DFT (PBE) run on Si6Sn3GeC2 (P3) (remark: doubtful) finished: m_e* = 0.35 mₑ
PET-OMat-S (machine-learned potential) run on TiP (titanium phosphide) (#194) finished: mean atomic volume = 15.5 Å³ per atom
PBE0@PBE run on γ-gallium selenide, 2D sheet, 2 layers finished: electron affinity = 3.35 eV; vs experiment: GaSe (phase not stated): electron affinity = 3.35 eV
WC run on rocksalt yttrium bismuthide(001) (#225), 12.5 Å film (remark: doubtful: it includes the strain energy of another functional's geometry) finished: specific surface energy = 0.59 J m⁻²
DFT (PBEsol) run on SnGe (#166) finished: length of lattice vector a = 4.308 angstrom, unit-cell edge length c = 21.49 angstrom
DFT (PBEsol) run on ZnCdSeTe (#8) finished: mean atomic volume = 27.9 Å³ per atom
PBE+D3(BJ) run on InGaSe2 (C2/m), sheet, 2 layers finished: mean nearest-neighbour (NN) spacing = 2.577 angstrom, thickness excluding van der Waals radii = 8.241 angstrom, average layer-to-layer distance = 4.839 angstrom
DFT (PBE) run on LaMn2Si2 (I4/mmm), (101) surface, 11.3 Å film finished: specific surface energy = 1.67 J m⁻²